Calculated properties

| formula | system | functional | remark | energy per atom relative to the bulk metal [eV] | per-atom atomisation energy of the adsorbed cluster into gas-phase atoms, leaving the clean slab [eV] | energy required to break up into separate 2- and 2-atom clusters on the surface [eV] |
|---|---|---|---|---|---|---|
| a 4-atom Rh cluster on α-cristobalite SiO2(101) with 4.9 Si-CH3 per nm² | lowest form found, unreacted with the surface | GGA-PBEsol | the same calculation in r2SCAN+rVV10 missed its lab check; rests on an intact structure that is metastable against reacting with the surface | 3.02 | 3.65 | 3.64 |